{"compound": "amorphous SiO2 surface bearing 4.1 OH groups per nm²", "system": "TaCl5 adsorbed on a full inhibitor layer of (dimethylamino)trimethylsilane (bound by SiMe3(NMe2) + H* → SiC3H9* + C2H7N; 2.8 per nm²), slab cell with a surface area of 1.45 nm²", "method": "transition-state theory on ωB97M-V//r2SCAN+rVV10", "remark": "not checked against measurements; one patch of a glass that a learned potential made; the slab has a lower form; with estimated vibrations", "log10 of the first-order rate constant for molecular desorption in s⁻¹ at 250 °C": 12.1, "log10 of the first-order rate constant for molecular desorption in s⁻¹ at 400 °C": 13.1}
{"compound": "β-Si3N4(0001) with 6.0 NH2/nm² and 6.0 NH/nm²", "system": "band of the Si-N stretch of NH2 bonded to Si (mixed with the motion of the slab's own bonds; 2 modes per cell) at the reacting site before the step N-H* + Hf(MeCp)2Me(OMe) → N-Hf(MeCp)2(OMe)* + CH4, A_cell = 1.5 nm²", "method": "r2SCAN+rVV10", "remark": "not checked against measurements", "IR intensity per cell from the dynamic dipole normal to the surface [km/mol]": 45}
{"compound": "amorphous In-Zn oxide (In:Zn = 1:3)", "system": "Zn atom (bonded to 4 O at 1.94 to 2.02 Å) (the 3rd highest in coupling of 3 such), defect-free, quenched sample 4", "method": "LAK on r2SCAN geometries", "remark": "such values missed their lab check; a learned potential made the glass", "C_Q (e²qQ/h) of ⁶⁷Zn [MHz]": 14.3}
{"compound": "otherwise H-passivated Si(001)-(2×1) surface", "system": "band of the Si-Si stretch of SiH2 bonded to Cl and Si (mixed with the motion of the slab's own bonds; one mode per cell) at the reacting site after the step SiH2Cl2(g) → SiH2Cl* + Cl* (at the two atoms of one dimer (bare Si and bare Si)), A_cell = 2.4 nm²", "method": "PBEsol", "remark": "not checked against measurements; the product may have lower forms", "IR intensity per cell from the dynamic dipole normal to the surface [km/mol]": 1.3}
{"compound": "the aqueous cleavage of the Si-N bond of Si(NHSiH3)3-NH2 (a cluster model of silicon nitride) by OH⁻", "system": "3 further explicit waters, etchant at 1 mol/L, associative path", "method": "DLPNO-CCSD(T)/CBS//B3LYP-D4 plus ωB97M-V/SMD solvation", "remark": "this method missed its lab check; ωB97M-V's Si-N barriers are far below those from measured etch rates", "maximum Gibbs energy rise from the reactants or any minimum to a later transition state at 25 °C [kJ mol⁻¹]": 59.6, "log10(k_Eyring/s⁻¹) per bond at 25 °C with 1 mol/L etchant": 2.3}
{"compound": "gaseous Ru(Me-amd)(CO)", "system": "name: carbonyl(N,N'-dimethylacetamidinato)ruthenium", "method": "binary-encounter-Bethe (BEB) theory on Hartree-Fock orbitals with an ωB97M-V threshold", "remark": "not checked against measurements; Hartree-Fock's electronic state may differ from DFT's", "maximum total ionisation cross section by electron impact [Å²]": 22.8, "electron kinetic energy at the ionisation cross-section peak (E_peak) [eV]": 79}
{"compound": "model native oxide of W: a-WO3, 4.1 OH nm⁻²", "system": "reaction O-H* + Ru(dmpd)2 → O-Ru(dmpd)* + Hdmpd (Ru(dmpd)2 = bis(2,4-dimethylpentadienyl)ruthenium), 1.46 nm² periodic slab, gas held at 10 Pa", "method": "transition-state theory on HSE06-D3(BJ)//r2SCAN+rVV10", "remark": "r2SCAN+rVV10 missed its lab check on sticking probabilities; a lower path may exist; one patch of a glass that a learned potential made; the saddle may be that of another motion", "Arrhenius activation energy referenced to the adsorbed state at 250 °C [eV]": 0.16, "log10[k(250 °C)/s⁻¹] for the adsorbed precursor state reacting": 11.6, "log kb (base 10, backward reaction, s⁻¹) at 250 °C": 10.6, "decadic logarithm of the reaction probability per incident molecule at 250 °C": 0.0}
{"compound": "wurtzite ZnS with Ca on 16.7% of the cation sites", "system": "stress-free, one quasi-random Zn40Ca8S48 cell, single domain", "method": "r2SCAN", "remark": "not checked against measurements", "elastic stiffness C11 [GPa]": 99, "elastic stiffness C12 [GPa]": 55, "elastic stiffness C13 [GPa]": 48, "elastic stiffness C33 [GPa]": 89, "elastic stiffness C44 [GPa]": 22}
{"compound": "a-Si2N2O with 1.7 NH2, 3.4 OH and 3.4 NH surface sites per nm²", "system": "band of the N-H stretch of hydrogen-bonded NH bonded to two Si (mixed with the O-H stretch of hydrogen-bonded OH bonded to Si; the higher in wavenumber of 2 such; one mode per cell), A_cell = 1.2 nm²", "method": "r2SCAN+rVV10", "remark": "such values missed their lab check in r2SCAN+rVV10; one small patch, and a learned potential made the glass; rough for a hydrogen-bonded group", "anharmonic vibrational frequency in the Morse approximation [cm⁻¹]": 3403}
{"compound": "bare Ru(0001)", "system": "triisobutylaluminium adsorbed, 1.57 nm² cell", "method": "transition-state theory on rev-vdW-DF2//r2SCAN+rVV10", "remark": "this method missed its lab check on desorption", "Arrhenius activation energy of molecular desorption at 250 °C [eV]": 2.70, "log10 of the first-order rate constant for molecular desorption in s⁻¹ at 150 °C": -11.9, "log10 of the first-order rate constant for molecular desorption in s⁻¹ at 250 °C": -5.7, "log10 of the first-order rate constant for molecular desorption in s⁻¹ at 350 °C": -1.6, "log10 of the first-order rate constant for molecular desorption in s⁻¹ at 450 °C": 1.4}
{"compound": "bare α-MoO3(010)", "system": "ligand transfer O* + BF3 → O-BF2* + F*, which hands F to a top Mo atom (originally bonded to 6 O), 1.29 nm² cell", "method": "r2SCAN+rVV10", "remark": "not checked against measurements; a structure isn't fully relaxed; the slab may be too thin", "ΔE_rxn (separated reactants → product) [eV]": 0.49}
{"compound": "In-Ga-Zn oxide (amorphous, 1:3:6 metal atomic ratio)", "system": "O atom (bonded to 4 Zn; 3.52 Å from the defect) at interstitial H (charge -1; as a hydroxyl; nearest metals Zn at 2.4 Å, Zn at 2.5 Å, Zn at 2.6 Å, Ga at 2.6 Å and Zn at 3.0 Å)", "method": "r2SCAN", "remark": "not checked against measurements; a learned potential made the glass; metals trap two of the electrons, and in HSE06 such forms are almost never as stable as charge +1; includes a lasting rearrangement of the glass; without the cell's charged background, about 0.2 eV higher per unit of positive charge; with the core hole its sign may differ", "initial-state contribution to the O 1s binding energy shift from the average over O atoms in the defect-free film [eV]": 0.08, "defect-induced initial-state shift in the O 1s binding energy of the same atom [eV]": -0.42}
{"compound": "hydroxyl-terminated α-Al2O3(0001) at a bridging OH coverage of 15.3 nm⁻²", "system": "C atom (in C10H24MoN3; bonded to N and 3 C; one of 2 alike) of the adsorbed product of the step O-H* + Mo(NtBu)2(NMe2)2 → O-Mo(NtBu)2(NMe2)* + HNMe2, coverage 0.73 × 10¹⁴ cm⁻²", "method": "HSE06 ΔSCF on r2SCAN+rVV10 geometries", "remark": "its lab check passed, but had no case like this; the product may have lower forms", "BE(C 1s) relative to E_vac of the surface prior to adsorption (single-line experimental calibration) [eV]": 290.62}
{"compound": "CH3CCH* dissociation to CH3CC* + H* at the (111) surface of iridium", "method": "harmonic transition-state theory on r2SCAN+rVV10//rev-vdW-DF2", "remark": "the same calculation in rev-vdW-DF2 missed its lab check on barriers", "log10(k1/s⁻¹), forward step, T = 200 °C": 1.9, "log10(k1/s⁻¹), forward step, T = 300 °C": 4.0, "log10(k1/s⁻¹), forward step, T = 400 °C": 5.5, "log10 of the reverse rate coefficient in s⁻¹ per surface site at 300 °C, for unit coverages of the reacting species": 5.8, "log10 of the reactive sticking probability at 300 °C": 0.0}
{"compound": "Cl⁻ + SbCl4 dissociation channel of isolated SbCl5⁻", "method": "ωB97M-V//ωB97X-D3(BJ)", "remark": "not checked against measurements", "energy change on dissociation at 0 K [eV]": 2.42}
{"compound": "Ti(HN(CH3)2)(N(CH3)2)2(NH2)Cp adsorbed on N/Ti-terminated TiN(100)", "method": "RPBE//rev-vdW-DF2", "remark": "the same calculation in rev-vdW-DF2 missed its lab check", "energy of formation from Ti(s), CH4(g), NH3(g) and H2(g) [eV]": 13.48}